H_ad–Co_Mo complex, free-standing 2H-phase MoS2 single layer / rev-vdW-DF2 (remark: a lower bound, as the guest's own compounds aren't counted; not checked against measurements) / formation energy when neutral (Mo-rich, with Co from hcp Co and H from H2 gas) 3.54 eV / formation energy when neutral (S-rich, with Co from hcp Co and H from H2 gas) 0.86 eV
HfO2(-111) (monoclinic, hydroxylated, 2.3 terminal OH nm⁻² + 2.3 bridging OH nm⁻²), Cl atom (bonded to Si; accepting an H bond from O) of intact adsorbed SiMeCl3, surface concentration Γ = 0.76 nm⁻² / r²SCAN ΔSCF on r²SCAN+rVV10 geometries (remark: its lab check passed, but had no case like this; at best metastable, as a reacted form is lower) / core-level Cl 2p3/2 binding energy (from the vacuum level of the adsorbate-free surface, calibrated to one measured line) 204.05 eV
amorphous In-Zn oxide (In:Zn = 1:3), O atom (bonded to 3 In and 1 Zn; 3.13 Å from the defect) at interstitial H (charge -1; as H on metal; nearest metals Zn at 1.7 Å, Zn at 1.8 Å, Zn at 2.4 Å, Zn at 3.0 Å and Zn at 3.3 Å) / HSE06 on r²SCAN geometries (remark: such values missed their lab check; a learned potential made the glass; it may ionize in a larger cell; usually not the lowest form at this charge) / quadrupole coupling C_Q of ¹⁷O 2.26 MHz
substrate-free HfO2 film 6 cation layers thick, cut parallel to the (001) plane of the monoclinic P21/c crystal, 2×1 in-plane supercell, bare slab, 1 Ba replacing Hf plus 1 O vacancy in a 53 Å² cell, dopants in the topmost cation layer / one-shot HSE06 on r²SCAN+rVV10 orbitals and geometries (remark: not checked against measurements; includes a lasting rearrangement of the host; the k-mesh can miss a band edge) / ionisation energy (face near the dopants) 6.32 eV / ionisation energy (far face) 8.17 eV / electron affinity (face near the dopants) 1.82 eV / electron affinity (far face) 3.66 eV / calculated band gap (counting any surface states) 4.50 eV
SiO2(101) (α-cristobalite, 4.9 single silanols/nm²), loss peak (mostly the O-H stretch of weakly hydrogen-bonded OH bonded to Si; the lower in wavenumber of 2 such) in the infrared difference spectrum (after less before, reacting groups only, field normal to the surface, 20 cm-1 line width) of the step O-H* + RuCpEt(CO)2 → O-Ru(C5H5)(CO)2* + C2H6, A_cell = 1.6 nm² / r²SCAN+rVV10 (remark: such values missed their lab check in r2SCAN+rVV10; the product may have lower forms) / harmonic wavenumber 3696 cm-1
Ni(C2H5)Cl* on Al-terminated NiAl(100) / RPBE//rev-vdW-DF2 (remark: the same calculation in rev-vdW-DF2 missed its lab check) / formation energy (against Ni(s), CH4(g), HCl(g) and H2(g)) -0.70 eV
3C-SiC (F-43m, No. 216), zinc dopant on a silicon site, 3C polytype, charge -1, spin 1/2, about C3v symmetry, nucleus: Zn with 4 C at 2.01 to 2.19 Å, part of the defect, 2.19 Å from the atom with the most spin / HSE06 / quadrupole coupling eQVzz/h of ⁶⁷Zn 49.5 MHz / field-gradient asymmetry η 0.00 / net spin on the atom (in its Voronoi cell) 0.075 electrons / net s spin on the atom (in its PAW sphere) -0.007 electrons / net p spin on the atom (in its PAW sphere) 0.044 electrons / net d spin on the atom (in its PAW sphere) 0.031 electrons
atomic B adsorbed on Mo(110) precovered with 24.0 B per nm², 1.75 nm² cell / rev-vdW-DF2 (remark: this method missed its lab check on clean surfaces; the search may have missed a lower arrangement of the layer; the clean surface's cell may differ in width) / change in adsorption energy from the clean surface (positive if weaker) -1.05 eV
hydroxylated α-Al2O3(1-102), with 4.1 terminal OH and 4.1 bridging OH per nm², after adsorbing 6.6 HCl per nm², 1.22 nm² cell / r²SCAN+rVV10 (remark: a rebuilt layer, which a real surface needn't reach; from a provisional projection; the starting surface has a lower form) / mean Cl-Al ICOHP (added Cl bonded to 1 Al) -6.50 eV / mean Cl-Al bond order ICOBI (added Cl bonded to 1 Al) 0.73
hydroxylated monoclinic ZrO2 (-111) facet with 4.5 μ-OH groups per nm², N atom (in C12H29N3Ta; bonded to 2 C and Ta; N-C 1.47 to 1.48 Å, N-Ta 2.03 Å) of the adsorbed product of the step O-H* + Ta(NtBu)(NEt2)3 → O-Ta(NtBu)(NEt2)2* + HNEt2, surface concentration Γ = 0.75 nm⁻² / r²SCAN ΔSCF on r²SCAN+rVV10 geometries (remark: not checked against measurements; the product may have lower forms) / core-level N 1s binding-energy shift (relative to N bonded to 2 C and Ta in gaseous Ta(NtBu)(NEt2)3) -0.20 eV / initial-state part of the N 1s shift (relative to N bonded to 2 C and Ta in gaseous Ta(NtBu)(NEt2)3) 0.86 eV / final-state (screening) part of the N 1s shift (relative to N bonded to 2 C and Ta in gaseous Ta(NtBu)(NEt2)3) -1.06 eV
a shorted capacitor of wurtzite Al0.67Sc0.33N (0001) between Pt(111) electrodes, 8 cation planes thick, ordered alloy with zigzag chains of the rarer cation, fcc Pt strained to fit the film, abrupt single-domain model, with 1 N removed and 1 O added for each outermost cation at its top interface, polarized away from the top interface / r²SCAN+rVV10 (remark: not checked against measurements) / out-of-plane electric field in the film (negative if it opposes the polarization) 2.3 MV/cm
the aqueous cleavage of the Si-O bond of Si(OH)2-O in the ring Si(OH)2O(SiH2O)3 (a cluster model of SiO2) by HF2⁻ with NH4⁺, 3 further explicit waters, etchant at 1 mol/L, its parts already together, associative path / ωB97M-V/SMD//B3LYP-D4 (remark: this method missed its lab check; the change with temperature is unreliable) / Gibbs energy barrier at 80 °C (largest rise from the reactants or any minimum reached first) 55.5 kJ/mol / log10 of the Eyring rate per bond in s⁻¹ (80 °C, 1 mol/L of preassociated etchant) 4.7